Relaxed structures from a DFT study of Cu substituting for Ti at the Σ3 (112)[1-10] symmetric tilt grain boundary in rock-salt TiN

They can include metastable forms and reference structures, such as a clean host or a free molecule. Learned potentials proposed many of the starting structures, and made any amorphous part.

A periodic cell (CuN120Ti119), relaxed in r2SCAN with the first 40 atoms held:
240
Lattice="5.9852 7.3304 0 -5.9852 7.3304 0 0 0 26.7566" pbc="T T T"
Ti -2.244 3.867 0
Ti 0.748 3.867 0
N -5.237 7.582 0
N -2.244 7.582 0
N 0.748 7.582 0
N 3.741 7.582 0
Ti -2.244 11.197 0
Ti 0.748 11.197 0
N -3.741 4.885 1.202
N -0.748 4.885 1.202
N 2.244 4.885 1.202
N -0.748 12.215 1.202
Ti -0.748 1.259 1.251
Ti -3.741 8.589 1.251
Ti -0.748 8.589 1.251
Ti 2.244 8.589 1.251
Ti -2.244 6.134 1.818
Ti 0.748 6.134 1.818
Ti 3.741 6.134 1.818
Ti 0.748 13.464 1.818
N 0.748 2.503 1.904
N -2.244 9.833 1.904
N 0.748 9.833 1.904
N 3.741 9.833 1.904
N 0.748 2.503 24.853
Ti -2.244 6.134 24.939
Ti 0.748 6.134 24.939
Ti 3.741 6.134 24.939
N -2.244 9.833 24.853
N 0.748 9.833 24.853
N 3.741 9.833 24.853
Ti 0.748 13.464 24.939
Ti -0.748 1.259 25.505
Ti -3.741 8.589 25.505
Ti -0.748 8.589 25.505
Ti 2.244 8.589 25.505
N -3.741 4.885 25.555
N -0.748 4.885 25.555
N 2.244 4.885 25.555
N -0.748 12.215 25.555
Ti -0.749 3.673 2.782
Ti 2.245 3.674 2.786
N -3.741 7.314 2.799
N -0.749 7.315 2.799
N 2.244 7.315 2.8
N 5.236 7.315 2.8
Ti -0.747 11.003 2.787
Ti 2.247 11.004 2.782
Ti 0.75 1.223 3.699
N -2.245 4.904 3.654
N 0.749 4.905 3.652
N 3.741 4.904 3.653
Ti -2.245 8.551 3.702
Ti 0.746 8.554 3.701
Ti 3.741 8.554 3.688
N 0.747 12.235 3.652
Ti -3.742 6.122 4.49
Ti -0.745 6.122 4.491
Ti 2.249 6.128 4.496
Ti -0.753 13.459 4.496
N -0.748 2.445 4.55
N -3.741 9.776 4.551
N -0.749 9.776 4.551
N 2.243 9.775 4.55
Ti -2.245 3.648 5.436
Ti 0.756 3.66 5.413
N -5.236 7.322 5.405
N -2.245 7.324 5.408
N 0.747 7.321 5.406
N 3.741 7.32 5.407
Ti -2.243 10.987 5.422
Ti 0.741 10.991 5.413
N -3.74 4.892 6.237
N -0.75 4.891 6.236
Ti -0.751 1.213 6.263
N 2.244 4.887 6.25
Ti 2.247 8.543 6.264
Ti -3.747 8.56 6.269
Ti -0.742 8.56 6.267
N -0.749 12.217 6.25
N 0.747 2.423 7.143
Ti -2.247 6.096 7.124
Ti 0.738 6.081 7.119
N -2.246 9.753 7.146
N 0.748 9.753 7.143
N 3.74 9.758 7.132
Ti 0.755 13.41 7.119
Ti 3.739 6.08 7.151
Ti -0.743 3.657 7.952
Ti 2.247 3.656 7.987
N -3.746 7.317 7.984
N -0.746 7.316 7.984
N 2.25 7.309 7.997
N 5.231 7.309 7.997
Ti -0.754 10.986 7.987
Ti 2.236 10.987 7.952
N -2.245 4.862 8.828
N 0.75 4.867 8.839
N 0.745 12.197 8.84
Ti 0.733 1.17 8.902
N 3.74 4.859 8.861
Ti -2.245 8.511 8.892
Ti 0.761 8.499 8.901
Ti 3.739 8.585 8.858
N -0.757 2.4 9.713
Ti -3.753 6.08 9.691
Ti -0.739 6.079 9.691
Ti 2.258 6.083 9.719
N -3.743 9.734 9.741
N -0.747 9.734 9.741
N 2.25 9.73 9.713
Ti -0.765 13.413 9.721
Ti -2.246 3.619 10.599
Ti 0.697 3.585 10.58
N -5.254 7.321 10.604
N -2.245 7.324 10.582
N 0.763 7.321 10.603
N 3.74 7.355 10.584
Ti 0.795 10.915 10.579
Ti -2.248 10.984 10.624
N -3.735 4.796 11.478
N -0.756 4.797 11.478
N 2.174 4.768 11.467
N -0.68 12.098 11.468
Ti -3.746 8.507 11.569
Ti -0.746 8.508 11.569
Ti -0.765 1.078 11.704
Ti 2.26 8.41 11.7
Cu 3.739 5.891 12.061
Ti 0.736 6.019 12.125
Ti -2.245 6.054 12.121
Ti 0.76 13.349 12.125
N 0.722 2.407 12.172
N 0.773 9.737 12.172
N 3.74 9.741 12.18
N -2.245 9.762 12.182
Ti -0.758 3.463 13.367
Ti 2.218 3.472 13.374
N -3.725 7.07 13.36
N -0.766 7.07 13.36
N 2.159 7.193 13.425
N 5.32 7.193 13.424
Ti -0.722 10.803 13.373
Ti 2.252 10.793 13.368
Ti 3.74 6.16 14.528
N 0.76 2.477 14.572
Ti -2.245 6.095 14.624
Ti 0.749 6.104 14.62
N -2.245 9.798 14.575
N 0.736 9.808 14.572
N 3.74 9.807 14.584
Ti 0.747 13.434 14.62
Ti -0.734 1.232 15.19
N 2.249 4.867 15.233
Ti -3.734 8.564 15.214
Ti -0.758 8.564 15.214
Ti 2.227 8.562 15.19
N -0.756 12.198 15.233
N -3.736 4.854 15.286
N -0.755 4.854 15.286
N 3.74 7.352 16.13
Ti -2.247 11.037 16.126
Ti -2.247 3.68 16.16
Ti 0.746 3.687 16.158
N -5.234 7.37 16.173
N -2.246 7.364 16.172
N 0.742 7.37 16.174
Ti 0.745 11.018 16.158
N -0.745 2.444 17.022
Ti 2.25 6.124 17.046
N -3.737 9.779 17.016
N -0.753 9.779 17.016
N 2.239 9.775 17.022
Ti -0.757 13.454 17.046
Ti -3.74 6.124 17.077
Ti -0.752 6.125 17.078
Ti 0.743 1.223 17.869
N -2.245 4.898 17.923
N 0.751 4.902 17.919
N 3.74 4.898 17.905
Ti 3.74 8.55 17.857
Ti -2.246 8.557 17.866
Ti 0.751 8.554 17.87
N 0.743 12.233 17.919
Ti -0.749 3.682 18.783
Ti 2.244 3.682 18.78
N -3.742 7.35 18.776
N -0.748 7.35 18.776
N 2.245 7.346 18.767
N 5.234 7.345 18.767
Ti -0.752 11.013 18.78
Ti 2.242 11.012 18.783
N 0.748 2.451 19.613
Ti -2.246 6.11 19.637
Ti 0.749 6.112 19.631
Ti 3.739 6.112 19.626
N -2.245 9.783 19.614
N 0.746 9.782 19.613
N 3.74 9.779 19.61
Ti 0.744 13.442 19.631
Ti -0.747 1.247 20.491
N -3.742 4.909 20.512
N -0.748 4.909 20.512
N 2.245 4.909 20.508
Ti -3.739 8.577 20.489
Ti -0.748 8.577 20.489
Ti 2.245 8.577 20.491
N -0.75 12.239 20.508
Ti -2.244 3.676 21.34
Ti 0.749 3.677 21.337
N -5.238 7.341 21.35
N 0.749 7.341 21.35
N 3.741 7.34 21.348
Ti -2.244 11.009 21.338
Ti 0.748 11.007 21.337
N -2.245 7.341 21.353
N -0.748 2.46 22.205
N -3.741 9.791 22.205
N -0.749 9.791 22.205
N 2.245 9.79 22.204
Ti -3.741 6.138 22.263
Ti -0.747 6.139 22.263
Ti 2.245 6.136 22.26
Ti -0.748 13.466 22.26
Ti 0.748 1.234 23.057
N -2.245 4.916 23.105
N 0.748 4.916 23.106
N 3.741 4.915 23.105
Ti -2.243 8.565 23.058
Ti 0.75 8.565 23.057
Ti 3.741 8.564 23.057
N 0.748 12.246 23.106
Ti -0.746 3.677 23.97
Ti 2.246 3.677 23.971
N -3.741 7.321 23.957
N -0.748 7.321 23.957
N 2.245 7.32 23.957
N 5.237 7.32 23.957
Ti -0.747 11.007 23.971
Ti 2.245 11.007 23.97

A periodic cell (CuN120Ti119), relaxed in r2SCAN with the first 40 atoms held:
240
Lattice="5.9852 7.3304 0 -5.9852 7.3304 0 0 0 26.7566" pbc="T T T"
Ti -2.244 3.867 0
Ti 0.748 3.867 0
N -5.237 7.582 0
N -2.244 7.582 0
N 0.748 7.582 0
N 3.741 7.582 0
Ti -2.244 11.197 0
Ti 0.748 11.197 0
N -3.741 4.885 1.202
N -0.748 4.885 1.202
N 2.244 4.885 1.202
N -0.748 12.215 1.202
Ti -0.748 1.259 1.251
Ti -3.741 8.589 1.251
Ti -0.748 8.589 1.251
Ti 2.244 8.589 1.251
Ti -2.244 6.134 1.818
Ti 0.748 6.134 1.818
Ti 3.741 6.134 1.818
Ti 0.748 13.464 1.818
N 0.748 2.503 1.904
N -2.244 9.833 1.904
N 0.748 9.833 1.904
N 3.741 9.833 1.904
N 0.748 2.503 24.853
Ti -2.244 6.134 24.939
Ti 0.748 6.134 24.939
Ti 3.741 6.134 24.939
N -2.244 9.833 24.853
N 0.748 9.833 24.853
N 3.741 9.833 24.853
Ti 0.748 13.464 24.939
Ti -0.748 1.259 25.505
Ti -3.741 8.589 25.505
Ti -0.748 8.589 25.505
Ti 2.244 8.589 25.505
N -3.741 4.885 25.555
N -0.748 4.885 25.555
N 2.244 4.885 25.555
N -0.748 12.215 25.555
Ti -0.748 3.675 2.786
Ti 2.244 3.676 2.783
N -3.74 7.321 2.795
N -0.749 7.32 2.797
N 2.243 7.321 2.795
N 5.237 7.323 2.795
Ti -0.747 11.004 2.781
Ti 2.246 11.005 2.782
N -2.244 4.915 3.645
N 0.748 4.915 3.645
N 3.74 4.918 3.642
N 0.749 12.248 3.642
Ti 0.751 1.234 3.695
Ti -2.244 8.565 3.693
Ti 0.747 8.565 3.693
Ti 3.739 8.564 3.694
N -0.748 2.459 4.546
Ti -3.735 6.136 4.485
Ti -0.747 6.135 4.492
Ti 2.241 6.137 4.485
N -3.742 9.788 4.545
N -0.748 9.787 4.545
N 2.244 9.787 4.546
Ti -0.748 13.465 4.49
Ti -2.246 3.677 5.409
Ti 0.751 3.677 5.409
N -5.238 7.341 5.393
N -2.245 7.337 5.399
N 0.749 7.337 5.399
N 3.742 7.341 5.393
Ti -2.246 11.007 5.393
Ti 0.75 11.008 5.394
N -3.742 4.903 6.238
N -0.748 4.903 6.242
N 2.244 4.903 6.238
N -0.749 12.241 6.213
Ti -0.749 1.252 6.261
Ti -3.743 8.569 6.258
Ti -0.748 8.574 6.256
Ti 2.246 8.568 6.259
N 0.749 2.445 7.134
Ti -2.247 6.107 7.121
Ti 0.747 6.108 7.121
Ti 3.741 6.11 7.096
N -2.244 9.778 7.123
N 0.747 9.778 7.123
N 3.739 9.776 7.135
Ti 0.746 13.442 7.096
Ti -0.749 11.037 7.941
Ti -0.749 3.671 7.968
Ti 2.247 3.665 7.962
N -3.738 7.346 7.973
N -0.749 7.346 7.966
N 2.241 7.345 7.973
N 5.237 7.343 7.966
Ti 2.241 10.996 7.962
N -2.247 4.888 8.828
N 0.749 4.887 8.828
N 3.748 4.884 8.813
N 0.739 12.214 8.813
Ti 0.751 1.205 8.882
Ti -2.208 8.546 8.906
Ti 0.709 8.548 8.907
Ti 3.736 8.535 8.881
Ti -3.778 6.094 9.646
Ti 2.279 6.094 9.645
N -0.749 9.817 9.636
N -0.749 2.433 9.727
Ti -0.75 6.149 9.679
N -3.735 9.765 9.724
N 2.237 9.765 9.724
Ti -0.75 13.445 9.665
N -2.29 7.311 10.532
N 0.793 7.311 10.531
Ti -2.247 3.69 10.603
Ti 0.747 3.69 10.603
N -5.235 7.353 10.577
N 3.737 7.352 10.577
Ti -2.214 10.957 10.598
Ti 0.715 10.957 10.599
Ti -0.749 1.224 11.535
N -3.739 4.858 11.459
N -0.749 4.858 11.461
N 2.241 4.859 11.459
Ti -3.692 8.584 11.51
Ti 2.194 8.584 11.511
N -0.749 12.18 11.468
Ti -2.23 6.126 12.11
Ti 0.732 6.126 12.11
Ti 3.73 6.087 12.123
Ti 0.758 13.417 12.123
N 0.751 2.458 12.171
N -2.285 9.824 12.177
N 0.788 9.823 12.177
N 3.737 9.788 12.171
Cu -0.749 8.479 12.382
Ti -0.749 3.442 13.394
Ti 2.236 3.463 13.406
N -3.72 7.063 13.402
N 2.222 7.064 13.402
N 5.236 7.076 13.389
Ti -0.749 10.81 13.38
Ti 2.252 10.794 13.406
N -0.749 6.892 13.463
N 0.747 2.427 14.586
Ti 3.739 6.059 14.634
N -2.252 9.767 14.592
N 0.755 9.767 14.592
N 3.741 9.757 14.585
Ti 0.75 13.389 14.634
Ti -2.247 6.043 14.662
Ti 0.75 6.043 14.663
Ti -0.75 1.175 15.189
Ti -3.743 8.506 15.201
Ti 2.244 8.506 15.199
N -3.745 4.806 15.294
N -0.749 4.797 15.31
N 2.247 4.806 15.294
Ti -0.75 8.543 15.286
N -0.749 12.143 15.286
Ti -2.246 3.632 16.18
Ti 0.745 3.632 16.18
N -5.239 7.328 16.184
N -2.247 7.322 16.195
N 0.749 7.322 16.195
N 3.741 7.328 16.184
Ti -2.25 10.975 16.169
Ti 0.749 10.975 16.169
N -0.749 2.404 17.039
N -3.741 9.735 17.04
N -0.749 9.738 17.04
N 2.243 9.735 17.04
Ti -3.744 6.088 17.086
Ti -0.75 6.082 17.096
Ti 2.245 6.088 17.086
Ti -0.749 13.42 17.08
Ti 0.744 1.188 17.877
N -2.247 4.862 17.94
N 0.749 4.862 17.94
N 3.74 4.866 17.934
Ti -2.253 8.514 17.884
Ti 0.755 8.514 17.884
Ti 3.742 8.518 17.877
N 0.747 12.196 17.934
Ti -0.75 3.652 18.807
Ti 2.243 3.654 18.804
N -3.744 7.317 18.791
N -0.749 7.319 18.794
N 2.246 7.318 18.791
N 5.236 7.318 18.787
Ti -0.75 10.977 18.794
Ti 2.242 10.985 18.804
N 0.748 2.422 19.626
Ti -2.246 6.083 19.65
Ti 0.746 6.083 19.65
Ti 3.74 6.085 19.647
N -2.246 9.754 19.629
N 0.748 9.754 19.629
N 3.74 9.753 19.626
Ti 0.745 13.415 19.647
Ti -0.747 1.224 20.503
N -3.742 4.887 20.524
N -0.749 4.887 20.525
N 2.245 4.887 20.524
Ti -3.741 8.557 20.505
Ti -0.747 8.557 20.506
Ti 2.246 8.557 20.504
N -0.749 12.215 20.52
Ti -2.244 3.658 21.349
Ti 0.749 3.658 21.349
Ti -2.243 10.99 21.35
Ti 0.749 10.989 21.35
N -5.238 7.322 21.36
N -2.245 7.322 21.361
N 0.748 7.322 21.361
N 3.741 7.322 21.36
N -0.748 2.445 22.214
N -3.741 9.777 22.214
N -0.748 9.777 22.214
N 2.244 9.777 22.214
Ti -3.741 6.122 22.268
Ti -0.748 6.121 22.27
Ti 2.245 6.122 22.269
Ti -0.748 13.455 22.27
Ti 0.749 1.223 23.064
N -2.245 4.906 23.112
N 0.748 4.906 23.112
N 3.741 4.906 23.111
Ti -2.243 8.553 23.064
Ti 0.749 8.553 23.064
Ti 3.741 8.553 23.064
N 0.748 12.237 23.112
Ti -0.747 3.672 23.976
Ti 2.245 3.672 23.976
N -3.741 7.314 23.961
N -0.748 7.314 23.961
N 2.245 7.314 23.961
N 5.237 7.314 23.961
Ti -0.747 11.002 23.974
Ti 2.246 11.002 23.976

A periodic cell (CuN120Ti119), relaxed in r2SCAN with the first 40 atoms held:
240
Lattice="5.9852 7.3304 0 -5.9852 7.3304 0 0 0 26.7566" pbc="T T T"
Ti -2.244 3.867 0
Ti 0.748 3.867 0
N -5.237 7.582 0
N -2.244 7.582 0
N 0.748 7.582 0
N 3.741 7.582 0
Ti -2.244 11.197 0
Ti 0.748 11.197 0
N -3.741 4.885 1.202
N -0.748 4.885 1.202
N 2.244 4.885 1.202
N -0.748 12.215 1.202
Ti -0.748 1.259 1.251
Ti -3.741 8.589 1.251
Ti -0.748 8.589 1.251
Ti 2.244 8.589 1.251
Ti -2.244 6.134 1.818
Ti 0.748 6.134 1.818
Ti 3.741 6.134 1.818
Ti 0.748 13.464 1.818
N 0.748 2.503 1.904
N -2.244 9.833 1.904
N 0.748 9.833 1.904
N 3.741 9.833 1.904
N 0.748 2.503 24.853
Ti -2.244 6.134 24.939
Ti 0.748 6.134 24.939
Ti 3.741 6.134 24.939
N -2.244 9.833 24.853
N 0.748 9.833 24.853
N 3.741 9.833 24.853
Ti 0.748 13.464 24.939
Ti -0.748 1.259 25.505
Ti -3.741 8.589 25.505
Ti -0.748 8.589 25.505
Ti 2.244 8.589 25.505
N -3.741 4.885 25.555
N -0.748 4.885 25.555
N 2.244 4.885 25.555
N -0.748 12.215 25.555
Ti -0.747 3.675 2.782
Ti 2.245 3.674 2.785
N -3.741 7.318 2.797
N -0.748 7.317 2.798
N 2.244 7.317 2.797
N 5.237 7.318 2.796
Ti -0.747 11.005 2.785
Ti 2.246 11.004 2.785
N -2.244 4.91 3.647
N 0.748 4.91 3.648
N 3.741 4.91 3.648
N 0.748 12.241 3.648
Ti 0.749 1.229 3.695
Ti -2.243 8.558 3.696
Ti 0.748 8.558 3.697
Ti 3.741 8.559 3.694
N -0.749 2.452 4.546
Ti -3.741 6.129 4.489
Ti -0.748 6.128 4.491
Ti 2.245 6.129 4.49
N -3.741 9.782 4.546
N -0.748 9.781 4.548
N 2.243 9.782 4.547
Ti -0.748 13.461 4.485
Ti -2.244 3.665 5.411
Ti 0.749 3.665 5.411
N -5.236 7.33 5.397
N -2.244 7.33 5.401
N 0.747 7.33 5.401
N 3.74 7.33 5.397
Ti -2.243 10.996 5.41
Ti 0.747 10.997 5.41
N -3.739 4.895 6.238
N -0.749 4.896 6.24
N 2.242 4.895 6.238
N -0.749 12.224 6.239
Ti -0.748 1.229 6.262
Ti -3.737 8.565 6.257
Ti -0.747 8.566 6.264
Ti 2.242 8.565 6.257
N 0.747 2.436 7.132
Ti -2.245 6.099 7.119
Ti 0.745 6.099 7.119
Ti 3.737 6.094 7.112
N -2.244 9.766 7.139
N 0.747 9.766 7.139
N 3.741 9.767 7.132
Ti 0.749 13.425 7.112
Ti -0.749 3.669 7.965
Ti 2.242 3.665 7.962
N -3.741 7.331 7.973
N -0.749 7.332 7.978
N 2.243 7.331 7.973
N 5.237 7.334 7.96
Ti -0.75 10.997 7.975
Ti 2.244 10.995 7.962
N -2.245 4.879 8.831
N 0.748 4.879 8.831
N 3.739 4.872 8.829
N 0.749 12.203 8.829
Ti 0.749 1.209 8.872
Ti -2.243 8.525 8.895
Ti 0.744 8.525 8.895
Ti 3.738 8.54 8.872
Ti -0.749 13.459 9.645
N -0.749 2.424 9.724
Ti -3.75 6.094 9.674
Ti -0.749 6.105 9.681
Ti 2.252 6.094 9.673
N -3.752 9.75 9.718
N -0.749 9.746 9.742
N 2.254 9.75 9.718
Ti -2.245 3.662 10.597
Ti 0.745 3.661 10.597
N -5.246 7.335 10.567
N -2.24 7.346 10.589
N 0.742 7.346 10.588
N 3.748 7.335 10.567
Ti -2.253 10.969 10.601
Ti 0.753 10.969 10.602
N -0.749 12.189 11.386
N -3.744 4.827 11.475
N -0.749 4.839 11.483
N 2.245 4.827 11.476
Ti -3.774 8.514 11.543
Ti 2.276 8.514 11.541
Ti -0.749 1.202 11.551
Ti -0.75 8.603 11.633
Ti -2.25 6.082 12.123
Ti 0.753 6.082 12.123
Ti 3.752 6.065 12.118
N -2.327 9.726 12.143
N 0.831 9.726 12.143
Ti 0.735 13.395 12.118
N 0.742 2.444 12.177
N 3.746 9.774 12.177
Ti 2.284 3.431 13.379
Ti -0.749 3.456 13.379
N -3.75 7.074 13.379
N -0.749 7.129 13.378
N 2.252 7.073 13.378
N 5.236 7.086 13.379
Ti 2.204 10.762 13.379
Cu -0.749 11.351 13.379
N 0.742 2.444 14.579
Ti -2.25 6.083 14.633
Ti 0.754 6.083 14.633
Ti 3.754 6.066 14.638
N -2.328 9.726 14.613
N 0.831 9.726 14.613
N 3.747 9.774 14.579
Ti 0.735 13.396 14.638
Ti -0.75 8.604 15.123
Ti -0.749 1.202 15.205
Ti -3.774 8.513 15.213
Ti 2.276 8.514 15.214
N -3.744 4.827 15.281
N -0.749 4.839 15.273
N 2.246 4.827 15.281
N -0.749 12.19 15.371
Ti -2.245 3.662 16.159
Ti 0.745 3.662 16.159
N -5.246 7.335 16.189
N -2.24 7.347 16.168
N 0.742 7.347 16.168
N 3.748 7.335 16.189
Ti -2.253 10.97 16.155
Ti 0.753 10.969 16.155
N -0.749 2.425 17.033
N -0.749 9.747 17.015
N -3.752 9.751 17.038
N 2.254 9.751 17.038
Ti -3.75 6.094 17.082
Ti -0.749 6.106 17.075
Ti 2.252 6.094 17.083
Ti -0.75 13.46 17.111
Ti 0.749 1.21 17.885
N -2.245 4.88 17.925
N 0.747 4.88 17.925
N 3.739 4.873 17.928
Ti -2.243 8.526 17.862
Ti 0.744 8.526 17.862
Ti 3.738 8.541 17.885
N 0.749 12.203 17.928
Ti -0.749 3.67 18.791
Ti 2.241 3.666 18.794
N -3.74 7.332 18.783
N -0.749 7.333 18.779
N 2.243 7.332 18.784
N 5.237 7.335 18.797
Ti -0.75 10.999 18.781
Ti 2.244 10.996 18.794
N 0.747 2.437 19.625
Ti -2.245 6.099 19.637
Ti 0.745 6.1 19.637
Ti 3.737 6.095 19.645
N -2.244 9.767 19.618
N 0.747 9.767 19.618
N 3.741 9.767 19.624
Ti 0.749 13.426 19.644
Ti -0.748 1.23 20.495
N -3.739 4.896 20.518
N -0.749 4.897 20.517
N 2.242 4.896 20.518
Ti -3.737 8.566 20.5
Ti -0.747 8.567 20.493
Ti 2.242 8.566 20.5
N -0.749 12.225 20.518
Ti -2.244 3.666 21.345
Ti 0.749 3.666 21.345
Ti -2.243 10.997 21.347
Ti 0.747 10.997 21.347
N -5.236 7.33 21.359
N -2.244 7.33 21.355
N 0.747 7.33 21.355
N 3.74 7.33 21.359
N -0.748 2.453 22.211
N -3.74 9.783 22.21
N -0.748 9.781 22.208
N 2.244 9.783 22.21
Ti -3.74 6.129 22.267
Ti -0.748 6.128 22.265
Ti 2.245 6.129 22.267
Ti -0.747 13.462 22.272
Ti 0.749 1.23 23.062
N -2.244 4.911 23.109
N 0.748 4.911 23.109
N 3.741 4.911 23.109
Ti -2.243 8.559 23.061
Ti 0.748 8.559 23.06
Ti 3.741 8.56 23.062
N 0.748 12.241 23.109
Ti -0.747 3.675 23.975
Ti 2.245 3.674 23.972
N -3.74 7.318 23.959
N -0.748 7.317 23.959
N 2.244 7.317 23.959
N 5.237 7.318 23.96
Ti -0.747 11.004 23.973
Ti 2.246 11.004 23.972

A periodic cell (CuN120Ti119), relaxed in r2SCAN with the first 40 atoms held:
240
Lattice="5.9852 7.3304 0 -5.9852 7.3304 0 0 0 26.7566" pbc="T T T"
Ti -2.244 3.867 0
Ti 0.748 3.867 0
N -5.237 7.582 0
N -2.244 7.582 0
N 0.748 7.582 0
N 3.741 7.582 0
Ti -2.244 11.197 0
Ti 0.748 11.197 0
N -3.741 4.885 1.202
N -0.748 4.885 1.202
N 2.244 4.885 1.202
N -0.748 12.215 1.202
Ti -0.748 1.259 1.251
Ti -3.741 8.589 1.251
Ti -0.748 8.589 1.251
Ti 2.244 8.589 1.251
Ti -2.244 6.134 1.818
Ti 0.748 6.134 1.818
Ti 3.741 6.134 1.818
Ti 0.748 13.464 1.818
N 0.748 2.503 1.904
N -2.244 9.833 1.904
N 0.748 9.833 1.904
N 3.741 9.833 1.904
N 0.748 2.503 24.853
Ti -2.244 6.134 24.939
Ti 0.748 6.134 24.939
Ti 3.741 6.134 24.939
N -2.244 9.833 24.853
N 0.748 9.833 24.853
N 3.741 9.833 24.853
Ti 0.748 13.464 24.939
Ti -0.748 1.259 25.505
Ti -3.741 8.589 25.505
Ti -0.748 8.589 25.505
Ti 2.244 8.589 25.505
N -3.741 4.885 25.555
N -0.748 4.885 25.555
N 2.244 4.885 25.555
N -0.748 12.215 25.555
Ti -0.747 3.676 2.783
Ti 2.245 3.675 2.785
N -3.741 7.32 2.797
N -0.749 7.319 2.797
N 2.243 7.322 2.794
N 5.238 7.322 2.794
Ti -0.747 11.005 2.785
Ti 2.246 11.006 2.783
N -2.244 4.915 3.646
N 0.748 4.912 3.648
N 3.741 4.914 3.647
N 0.748 12.243 3.648
Ti 0.754 1.235 3.693
Ti -2.244 8.563 3.699
Ti 0.743 8.565 3.693
Ti 3.741 8.559 3.7
N -0.749 2.458 4.545
Ti -3.742 6.132 4.492
Ti -0.746 6.133 4.491
Ti 2.242 6.136 4.481
N -3.741 9.787 4.548
N -0.748 9.787 4.548
N 2.245 9.789 4.545
Ti -0.745 13.467 4.481
Ti -2.244 3.68 5.408
Ti 0.749 3.67 5.411
N -5.238 7.334 5.4
N -2.244 7.336 5.401
N 0.749 7.334 5.4
N 3.741 7.339 5.38
Ti -2.244 11.005 5.409
Ti 0.748 11 5.412
N -3.741 4.9 6.24
N -0.749 4.9 6.24
N 2.246 4.896 6.242
N -0.75 12.227 6.242
Ti -0.752 1.238 6.255
Ti -3.747 8.572 6.259
Ti -0.741 8.571 6.259
Ti 2.248 8.569 6.254
N 0.747 2.447 7.131
Ti -2.245 6.106 7.12
Ti 0.752 6.093 7.117
Ti 3.74 6.139 7.078
N -2.245 9.777 7.129
N 0.748 9.777 7.132
N 3.74 9.775 7.137
Ti 0.743 13.424 7.116
Ti -0.746 3.672 7.966
Ti 2.265 3.663 8.017
N -3.745 7.342 7.967
N -0.745 7.342 7.967
N 2.259 7.326 7.968
N 5.222 7.326 7.968
Ti -0.771 10.993 8.018
Ti 2.24 11.002 7.965
N -2.245 4.894 8.831
N 0.746 4.89 8.832
N 3.74 4.91 8.778
N 0.75 12.22 8.831
Ti 0.714 1.196 8.856
Ti 0.781 8.527 8.855
Ti 3.741 8.537 8.896
Ti -2.245 8.563 8.87
N -0.748 2.436 9.726
Ti -3.751 6.127 9.675
Ti -0.739 6.128 9.674
Ti 2.266 6.088 9.675
N -3.794 9.73 9.674
N -0.695 9.729 9.675
N 2.244 9.766 9.726
Ti -0.77 13.42 9.675
Ti -2.246 3.689 10.598
Ti 0.75 3.7 10.59
N 3.74 7.348 10.586
N -5.242 7.364 10.576
N -2.245 7.372 10.568
N 0.753 7.363 10.576
Ti 0.743 11.03 10.592
Cu -2.248 11.111 10.797
Ti -0.743 1.22 11.545
N -3.738 4.864 11.476
N -0.751 4.864 11.475
N 2.169 4.91 11.498
Ti 2.238 8.552 11.545
Ti -3.703 8.651 11.461
Ti -0.787 8.65 11.461
N -0.674 12.239 11.499
Ti -2.244 6.12 12.132
Ti 0.695 6.14 12.149
Ti 3.741 6.056 12.118
Ti 0.803 13.471 12.149
N 0.755 2.476 12.171
N -2.245 9.754 12.229
N 0.741 9.806 12.171
N 3.741 9.795 12.172
Ti -0.746 3.461 13.383
Ti 2.245 3.458 13.391
N -3.733 7.053 13.437
N -0.758 7.053 13.437
N 2.236 7.094 13.396
N 5.245 7.094 13.396
Ti -0.751 10.789 13.389
Ti 2.24 10.791 13.383
N 0.751 2.429 14.582
Ti 3.74 6.057 14.629
N -2.246 9.756 14.596
N 0.744 9.759 14.582
N 3.74 9.764 14.58
Ti -2.246 6.063 14.65
Ti 0.741 6.06 14.651
Ti 0.753 13.391 14.651
Ti -0.752 1.177 15.179
Ti -3.744 8.512 15.214
Ti -0.749 8.511 15.213
Ti 2.245 8.506 15.178
N -3.743 4.808 15.294
N -0.749 4.808 15.293
N 2.243 4.813 15.281
N -0.75 12.143 15.281
Ti -2.247 3.639 16.166
Ti 0.746 3.639 16.168
N -5.241 7.333 16.186
N -2.246 7.329 16.194
N 0.749 7.333 16.186
N 3.739 7.334 16.174
Ti -2.247 10.974 16.172
Ti 0.745 10.97 16.168
N -0.749 2.41 17.033
N -3.742 9.741 17.036
N -0.749 9.741 17.036
N 2.243 9.741 17.033
Ti -3.743 6.086 17.089
Ti -0.75 6.086 17.089
Ti 2.244 6.093 17.078
Ti -0.752 13.423 17.078
Ti 0.745 1.192 17.873
N -2.246 4.866 17.934
N 0.749 4.868 17.932
N 3.74 4.869 17.931
Ti -2.246 8.522 17.881
Ti 0.748 8.522 17.873
Ti 3.739 8.524 17.871
N 0.745 12.198 17.932
Ti -0.751 3.657 18.798
Ti 2.242 3.657 18.797
N -3.743 7.322 18.788
N -0.748 7.322 18.788
N 2.244 7.322 18.784
N 5.235 7.322 18.784
Ti -0.749 10.987 18.797
Ti 2.243 10.987 18.799
N 0.747 2.426 19.623
Ti -2.246 6.088 19.645
Ti 0.747 6.088 19.645
Ti 3.739 6.088 19.642
N -2.245 9.757 19.625
N 0.748 9.757 19.623
N 3.74 9.756 19.622
Ti 0.745 13.418 19.644
Ti -0.748 1.228 20.499
N -3.742 4.89 20.521
N -0.749 4.89 20.521
N 2.244 4.89 20.52
Ti -3.741 8.559 20.501
Ti -0.747 8.559 20.501
Ti 2.246 8.559 20.499
N -0.749 12.22 20.52
Ti -2.244 3.66 21.345
Ti 0.749 3.661 21.347
Ti -2.244 10.991 21.345
Ti 0.748 10.991 21.347
N -5.238 7.325 21.358
N -2.245 7.325 21.359
N 0.748 7.325 21.358
N 3.74 7.325 21.357
N -0.748 2.448 22.211
N -3.741 9.778 22.212
N -0.749 9.778 22.212
N 2.244 9.778 22.211
Ti -3.741 6.124 22.268
Ti -0.748 6.124 22.268
Ti 2.245 6.125 22.267
Ti -0.748 13.455 22.267
Ti 0.749 1.224 23.062
N -2.245 4.907 23.11
N 0.748 4.907 23.11
N 3.741 4.908 23.11
Ti -2.244 8.555 23.063
Ti 0.749 8.555 23.062
Ti 3.741 8.555 23.062
N 0.748 12.238 23.11
Ti -0.747 3.673 23.975
Ti 2.246 3.673 23.975
N -3.741 7.315 23.96
N -0.748 7.315 23.96
N 2.245 7.315 23.96
N 5.237 7.315 23.96
Ti -0.747 11.003 23.974
Ti 2.246 11.003 23.975
